Simulation summary

Q: What does DFT (PBEsol) give for the (110) surface of AgCu4 [P4/nmm] (7.6 Å film)?
A: The density of states N(E) averaged over approximately EF ± 0.2 eV is 0.298 states/eV per atom.

Q: What does DFT (LDA) give for Hf3Ga3Al4Tl2 [F222, No. 22] (remark: doubtful: it includes the strain energy of another functional's geometry)?
A: The mixing energy relative to HfGaAl2 and HfGaTl2 in the I4/mmm structure is 10.85 meV per atom.

Task: estimate the PET-OMAD-S (machine-learned potential) result for Au7CuAl2 [I4/mmm] (remark: doubtful: it relaxed to a cell whose proportions differ from the given one's by over 8%).
Answer: bulk modulus B 130 GPa

Q: What does r2SCAN+rVV10 give for Hf5Te8 [C2/m, No. 12]?
A: The density of states N(E) averaged over approximately EF ± 0.4 eV is 0.450 states/eV per atom.

Task: estimate the rVV10 result for LaFCl2 [Cmcm, No. 63].
Answer: volume per atom 24.0 Å^3/atom

Q: What does hybrid DFT (HSE06) give for the (010) facet of Ti3C2N [Immm, No. 71] (8.5 Å thick film)?
A: The calculated band gap is 0.00 eV.

Q: What does MACE-MPA-0 (machine-learned potential) give for In substituting for Mg in MgYAu2 [Fm-3m] (1 in 8)?
A: The substitution energy E_sub is 0.14 eV.

Task: estimate the hybrid DFT (HSE06) result for the (101) facet of Cs2RuO2Cl4 [I4/mmm, No. 139] (11.6 Å thick film).
Answer: valence band maximum below the vacuum level 7.25 eV

Task: estimate the DFT (r2SCAN) result for Ti7WCu8 [Amm2].
Answer: density of states N(E) averaged over approximately EF ± 0.4 eV 0.590 states/eV per atom

Task: estimate the DFT (r2SCAN) result for Ti5Ru4Al [P4/mmm, No. 123].
Answer: cell length a 3.083 Å, c-axis lattice parameter 15.47 Å, density 7.577 g/cm3, ⟨dNN⟩ 2.652 Å and min. internuclear distance 2.621 Å

Q: What does DFT (r2SCAN) give for SrCa4Bi2O2 [Pmm2]?
A: The harmonic mean of the directional hole effective masses is 0.218 m_e, the G_Hill is 32.84 GPa, the Young's modulus (Voigt–Reuss–Hill average) is 81.63 GPa, the mixing energy relative to Sr5Bi2O2 and Ca5Bi2O2 in the P4/mmm structure is 10.64 meV per atom, the Hill-averaged Poisson ratio is 0.243 and the polycrystalline longitudinal sound velocity is 4.352 km s⁻¹.

Task: estimate the r2SCAN+rVV10 result for Sb_Se (site 2 of 5) in ordered NbMoS1.5Se2.5 [P3m1, No. 156] (sublattice concentration 1/15).
Answer: substitution energy E_sub 1.98 eV

Q: What does hybrid DFT (HSE06) give for the (10-10) facet of YSeF [P63/mmc, No. 194] (10.5 Å thick film)?
A: The calculated band gap is 2.94 eV.

Q: What does SOGGA give for HfFeAuSi2 [I-4m2]?
A: The density of states N(E) averaged over approximately EF ± 0.4 eV is 0.605 states/eV per atom.

Q: What does SCAN give for S_Se (site 1 of 3) in ordered MoSe0.75Te1.25 [Pm, No. 6] (sublattice concentration 1/6) (remark: doubtful: it includes the strain energy of another functional's geometry)?
A: The substitution energy E_sub is -0.28 eV.

Q: What does DFT (r2SCAN) give for the (110) facet of MnPt4Ni5 [P4/m, No. 83] (8.4 Å thick film)?
A: The density of states N(E) averaged over approximately EF ± 0.2 eV is 0.831 states/eV per atom.

Q: What does WC give for Cu substituting for Au in Zr3Au2Al [Fd-3m] (1 in 8) (remark: doubtful: it includes the strain energy of another functional's geometry)?
A: The substitution energy E_sub is 0.72 eV.

Task: estimate the hybrid DFT (HSE06) result for MgHfZnCd [Pmmm, No. 47].
Answer: calculated band gap 0.00 eV

Q: What does DFT (PBEsol) give for YAl2InN4 [P2/m, No. 10]?
A: The relative permittivity εr (electronic contribution, averaged over directions) is 7.997 and the mean long-wavelength refractive index is 2.828.

Task: estimate the DFT (r2SCAN) result for VPtB [Cmcm].
Answer: calculated band gap 0.00 eV

Task: estimate the WC result for the (010) surface of Cs2SiH2F4 [C2/m] (11.8 Å film).
Answer: calculated minimum vertical band gap 4.043 eV

Q: What does PET-OMat-S (machine-learned potential) give for Pt_Rh[0] in Rh2PtSn [P4/mmm, No. 123] (32-atom supercell, referenced to the pure elements)?
A: The E_f is -0.18 eV.

Task: estimate the DFT (PBEsol) result for RuCu4Ni4 [I4/mmm].
Answer: E_f 0.14 eV/atom

Task: estimate the hybrid DFT (HSE06) result for the (10-10) facet of Ti2Cu3Al [P63/mmc, No. 194] (8.5 Å thick film).
Answer: total magnetic moment per atom 0.54 μ_B/atom